First-principles data

## C9H11ClN6O2 in P21
r2SCAN+rVV10 results
mean Bader charge (C): 0.79 e
mean Bader charge (H): 0.09 e
mean Bader charge (O): -1.22 e
mean Bader charge (N): -0.88 e
mean Bader charge (Cl): -0.33 e

## Ba₂AgAs in No. 225
r2SCAN+rVV10 results
volume: 32 Å³ per atom